gaseous MgCp(NHtBu), name: (tert-butylamido)(cyclopentadienyl)magnesium by binary-encounter-Bethe (BEB) theory on Hartree-Fock orbitals with an ωB97M-V threshold (remark: not checked against measurements) -> total electron-impact ionization cross section Q_ion(8 eV) 0.129 Å², total electron-impact ionization cross section Q_ion(10 eV) 0.989 Å², total electron-impact ionization cross section Q_ion(12 eV) 2.21 Å², total electron-impact ionization cross section Q_ion(15 eV) 4.59 Å², total electron-impact ionization cross section Q_ion(20 eV) 10.2 Å², total electron-impact ionization cross section Q_ion(30 eV) 18.5 Å²
gaseous IrCp(CO), name: carbonyl(cyclopentadienyl)iridium by binary-encounter-Bethe (BEB) theory on G0W0 levels//ωB97X-D3(BJ) (remark: not checked against measurements; a ground state's spin is unsure) -> total electron-impact ionization cross section Q_ion(8 eV) 0.166 Å², total electron-impact ionization cross section Q_ion(10 eV) 1.15 Å², total electron-impact ionization cross section Q_ion(12 eV) 2.66 Å², total electron-impact ionization cross section Q_ion(15 eV) 5.04 Å², total electron-impact ionization cross section Q_ion(20 eV) 9.60 Å², total electron-impact ionization cross section Q_ion(30 eV) 16.1 Å²
gaseous Hf(MeCp), name: (methylcyclopentadienyl)hafnium by binary-encounter-Bethe (BEB) theory on Hartree-Fock orbitals with an ωB97M-V threshold (remark: not checked against measurements; its ionization threshold is unsure) -> total electron-impact ionization cross section Q_ion(8 eV) 1.81 Å², total electron-impact ionization cross section Q_ion(10 eV) 3.55 Å², total electron-impact ionization cross section Q_ion(12 eV) 5.39 Å²
gaseous Co(CO)(NO), name: carbonyl(nitrosyl)cobalt by binary-encounter-Bethe (BEB) theory on Hartree-Fock orbitals with an ωB97M-V threshold (remark: not checked against measurements; its ionization threshold is unsure; Hartree-Fock's electronic state differs from DFT's, so it's rougher; spin-contaminated) -> total electron-impact ionization cross section Q_ion(8 eV) 0.0161 Å², total electron-impact ionization cross section Q_ion(10 eV) 0.245 Å², total electron-impact ionization cross section Q_ion(12 eV) 0.625 Å², total electron-impact ionization cross section Q_ion(15 eV) 1.16 Å²
gaseous SiH2(SMe2), name: (dimethyl sulfide)dihydridosilicon by binary-encounter-Bethe (BEB) theory on G0W0 levels//ωB97X-D3(BJ) (remark: not checked against measurements) -> total electron-impact ionization cross section Q_ion(8 eV) 0.124 Å², total electron-impact ionization cross section Q_ion(10 eV) 0.955 Å², total electron-impact ionization cross section Q_ion(12 eV) 2.07 Å², total electron-impact ionization cross section Q_ion(15 eV) 4.00 Å², total electron-impact ionization cross section Q_ion(20 eV) 7.55 Å², total electron-impact ionization cross section Q_ion(30 eV) 12.2 Å²
gaseous SbI2, name: antimony diiodide by binary-encounter-Bethe (BEB) theory on G0W0 levels//ωB97X-D3(BJ) (remark: not checked against measurements) -> total electron-impact ionization cross section Q_ion(8 eV) 0.000880 Å², total electron-impact ionization cross section Q_ion(10 eV) 0.545 Å², total electron-impact ionization cross section Q_ion(12 eV) 2.56 Å², total electron-impact ionization cross section Q_ion(15 eV) 6.03 Å², total electron-impact ionization cross section Q_ion(20 eV) 10.2 Å², total electron-impact ionization cross section Q_ion(30 eV) 14.7 Å²
gaseous W(CO)(NO), name: carbonyl(nitrosyl)tungsten by binary-encounter-Bethe (BEB) theory on G0W0 levels//ωB97X-D3(BJ) (remark: not checked against measurements) -> total electron-impact ionization cross section Q_ion(8 eV) 0.126 Å², total electron-impact ionization cross section Q_ion(10 eV) 1.19 Å², total electron-impact ionization cross section Q_ion(12 eV) 2.36 Å², total electron-impact ionization cross section Q_ion(15 eV) 3.83 Å², total electron-impact ionization cross section Q_ion(20 eV) 6.55 Å², total electron-impact ionization cross section Q_ion(30 eV) 10.2 Å²
gaseous SiH2(OMe2), name: (dimethyl ether)dihydridosilicon by binary-encounter-Bethe (BEB) theory on G0W0 levels//ωB97X-D3(BJ) (remark: not checked against measurements) -> total electron-impact ionization cross section Q_ion(8 eV) 0.103 Å², total electron-impact ionization cross section Q_ion(10 eV) 0.906 Å², total electron-impact ionization cross section Q_ion(12 eV) 1.78 Å², total electron-impact ionization cross section Q_ion(15 eV) 3.22 Å², total electron-impact ionization cross section Q_ion(20 eV) 5.92 Å², total electron-impact ionization cross section Q_ion(30 eV) 9.72 Å²